DFT results

At the MACE-MPA-0 (machine-learned potential) level, the Hf-Cr compound HfCr [P-6m2, hexagonal] shows a volume of 17.6 Å³/atom.
According to PET-MAD-S 1.6+D3(BJ) (machine-learned potential), ScInAlN3 [Cm] (-3.6% biaxial strain in the (001) plane) has a volume of 10.7 Å³/atom.